Computed values

Cs2CdSnSe4 in I-42m by r²SCAN+rVV10 → modulus of rigidity 13 GPa, elastic modulus (E) 32 GPa
LuYO2(O2) in Cm by DFT (r2SCAN) → lattice thermal conductivity along the most conductive direction at room temperature (BTE, r2SCAN) 17.88 W/(m·K)
Ruddlesden-Popper Ba4Zr3S10 in No. 139 by r²SCAN+rVV10 → mean atomic volume 26 Å^3/atom
Cs2GeF6 in No. 225 by a calculation of effective masses (r²SCAN on HSE06's structure, without spin-orbit coupling) → minimum energy spacing between the highest and second-highest valence bands near the band edge 0.00 eV, energy separation between the VBM and the opposite-spin valence band edge 0.00 eV, splitting between the top two valence bands at the VBM 0.00 eV
SnNb2O6 in No. 15 by r²SCAN+rVV10 → total magnetic moment per atom 0.0 μB per atom
gamma-Fe2WO6 by HSE06, on the structure from r²SCAN+U → high-frequency dielectric constant 5.55
CdAlBiTe in No. 160 by DFT (r2SCAN) → κ_lat along the highest-conductivity axis (T = 300 K, r²SCAN) 7.04 W/(m·K)
Ca2Bi10O17 in No. 1 by r²SCAN+rVV10 → K0 41 GPa